| Compound | System | Functional | Hirshfeld spin population on the ethylene ligand |
|---|---|---|---|
| gaseous HfF4(C2H4)⁻ | doublet, anion of: (ethylene)tetrafluorohafnium | ωB97X-D3(BJ) | 0.74 |